DFT results

Calculations on a Si atom (bonded to 2 H and N, and to 2 W of the surface; one of 2 alike) of intact adsorbed trisilylamine on adsorbate-free W(110) (surface concentration Γ = 0.88 nm⁻²) with r²SCAN+rVV10 (remark: partly dissociated, with a bond stretched by over 18%; at best metastable, as a reacted form is lower) yield a min. Si-H bond distance of 1.48 Å, a distance from Si to its farthest bonded H neighbor of 1.71 Å, a bond length d(Si-N) of 1.83 Å, a shortest Si(adsorbate)–W(surface) bond length of 2.52 Å, a max. Si-W bond length (adsorbate-substrate) of 2.66 Å and a height h above the top non-H atom of the adsorbate-free slab of 2.1 Å.
Calculations on a Si atom (in SiH2; bonded to 2 H, and to 2 Si and Ni of the surface) of reacted SiH3 (split into SiH2 (on Ni and Si) and H (on Si)) on bare NiSi(010), in the setting Pnma, whose b is the shortest axis (coverage 0.89 per nm²) with r²SCAN+rVV10 (remark: the thin slab distorts; the surface is metastable, as it has a lower form; other products may be lower) yield a min. Si-H bond distance of 1.49 Å, a distance from Si to its farthest bonded H neighbor of 1.60 Å, a shortest bond length Si-Si (to the surface) of 2.29 Å, a longest bond length Si-Si (to the surface) of 2.35 Å, a distance from adsorbate Si to the bonded surface Ni atom of 2.52 Å and a height h above the top non-H atom of the adsorbate-free slab of 1.5 Å.
With r²SCAN+rVV10, we obtain for a Si atom (bonded to 3 H and N) of intact adsorbed trisilylamine on adsorbate-free Cu(111) (surface concentration Γ = 1.14 nm⁻²) a min. Si-H bond distance of 1.48 Å, a distance from Si to its farthest bonded H neighbor of 1.49 Å, a bond length d(Si-N) of 1.76 Å and a height h above the top non-H atom of the adsorbate-free slab of 3.2 Å.
Calculations on a Si atom (in ClH2Si; bonded to 2 H and Cl, and to N of the surface) of reacted SiH2Cl2 (split into ClH2Si (on N and Si) and Cl (on Si)) on β-Si$_{3}$N$_{4}$ (0001) surface without adsorbates (surface concentration Γ = 0.67 nm⁻²) with r²SCAN+rVV10 (remark: the surface is metastable, as it has a lower form; other products may be lower) yield a min. Si-H bond distance of 1.46 Å, a distance from Si to its farthest bonded H neighbor of 1.47 Å, a bond length d(Si-Cl) of 2.17 Å, a distance from adsorbate Si to the bonded surface N atom of 1.71 Å and a height h above the top non-H atom of the adsorbate-free slab of 1.2 Å.
With r²SCAN+rVV10, we obtain for a Si atom (bonded to 3 H and N) of intact adsorbed SiH3(NEt2) on OH-terminated amorphous Al$_{2}$O$_{3}$ (7.2 OH nm⁻²) (surface concentration Γ = 0.90 nm⁻²) (remark: one small patch, and a learned potential made the glass; the surface is metastable, as it has a lower form) a min. Si-H bond distance of 1.47 Å, a distance from Si to its farthest bonded H neighbor of 1.49 Å, a bond length d(Si-N) of 1.80 Å and a height h above the top non-H atom of the adsorbate-free slab of 0.3 Å.
With r²SCAN+rVV10, we obtain for a Si atom (in a molecule with no bond to the surface; bonded to 2 H and 2 N) of intact adsorbed SiH2(NHtBu)2 on (101)-oriented α-cristobalite SiO$_{2}$ with a single-silanol surface concentration of 4.9 × 10¹⁴ cm⁻² (surface concentration Γ = 0.61 nm⁻²) a min. Si-H bond distance of 1.47 Å, a distance from Si to its farthest bonded H neighbor of 1.48 Å, a min. Si-N bond distance of 1.73 Å, a distance from Si to its farthest bonded N neighbor of 1.76 Å and a height h above the top non-H atom of the adsorbate-free slab of 1.9 Å.
With r²SCAN+rVV10, we obtain for a Si atom (in SiH3; bonded to 3 H, and to O of the surface) of reacted Si2H6 (split into SiH3 (on O) and SiH3 (on Hf)) on HfO$_{2}$($\bar{1}$11) (monoclinic, clean surface) (surface concentration Γ = 0.76 nm⁻²) (remark: other products may be lower) a min. Si-H bond distance of 1.48 Å, a distance from Si to its farthest bonded H neighbor of 1.53 Å, a distance from adsorbate Si to the bonded surface O atom of 1.63 Å and a height h above the top non-H atom of the adsorbate-free slab of 1.6 Å.
Calculations on a Si atom (bonded to 2 H and 2 N, and to Si of the surface) of intact adsorbed SiH2(NEt2)2 on clean C54 TiSi$_{2}$(001) surface (surface concentration Γ = 0.64 nm⁻²) with r²SCAN+rVV10 (remark: the thin slab distorts; the surface is metastable, as it has a lower form; partly dissociated, with a bond stretched by over 18%) yield a min. Si-H bond distance of 1.50 Å, a distance from Si to its farthest bonded H neighbor of 1.52 Å, a bond length d(Si-N) of 2.04 Å, a Si–Si_surf bond length of 2.40 Å and a height h above the top non-H atom of the adsorbate-free slab of 2.2 Å.
Calculations on a Si atom (bonded to 3 H, and to 2 Ni of the surface; one of 2 alike) of intact adsorbed Si2H6 on clean NiAl(110) slab (surface concentration Γ = 1.08 nm⁻²) with r²SCAN+rVV10 (remark: partly dissociated, with a bond stretched by over 18%) yield a min. Si-H bond distance of 1.49 Å, a distance from Si to its farthest bonded H neighbor of 1.71 Å, a shortest Si(adsorbate)–Ni(surface) bond length of 2.28 Å, a max. Si-Ni bond length (adsorbate-substrate) of 2.32 Å and a height h above the top non-H atom of the adsorbate-free slab of 1.9 Å.
Calculations on a Si atom (bonded to 3 H and N, and to O of the surface) of intact adsorbed trisilylamine on InGaZnO$_{4}$ (amorphous, bare surface) (surface concentration Γ = 0.86 nm⁻²) with r²SCAN+rVV10 (remark: one small patch, and a learned potential made the glass; at best metastable, as a reacted form is lower) yield a min. Si-H bond distance of 1.49 Å, a distance from Si to its farthest bonded H neighbor of 1.58 Å, a bond length d(Si-N) of 1.99 Å, a distance from adsorbate Si to the bonded surface O atom of 1.79 Å and a height h above the top non-H atom of the adsorbate-free slab of 0.5 Å.
With r²SCAN+rVV10, we obtain for a Si atom (in ClH2Si; bonded to 2 H and Cl, and to Al of the surface) of reacted SiH2Cl2 (split into ClH2Si (on Al) and Cl (on Al)) on adsorbate-free Al(111) (surface concentration Γ = 0.91 nm⁻²) (remark: other products may be lower) a min. Si-H bond distance of 1.48 Å, a distance from Si to its farthest bonded H neighbor of 1.49 Å, a bond length d(Si-Cl) of 2.23 Å, a distance from adsorbate Si to the bonded surface Al atom of 2.48 Å and a height h above the top non-H atom of the adsorbate-free slab of 2.6 Å.
Calculations on a Si atom (bonded to 4 H, and to N of the surface) of intact adsorbed SiH4 on distorted cubic TaN(100) without adsorbates (surface concentration Γ = 0.65 nm⁻²) with r²SCAN+rVV10 (remark: the thin slab distorts; the surface is metastable, as it has a lower form; at best metastable, as a reacted form is lower) yield a min. Si-H bond distance of 1.50 Å, a distance from Si to its farthest bonded H neighbor of 1.70 Å, a distance from adsorbate Si to the bonded surface N atom of 1.74 Å and a height h above the top non-H atom of the adsorbate-free slab of 1.2 Å.